{"formula": "CoDy3PrS7", "sg": "No. 8", "xc": "GGA-PBE", "lattice parameter a [Å]": 12.46, "b [Å]": 3.797, "c [Å]": 11.65, "conventional unit cell angle β [deg]": 102.1}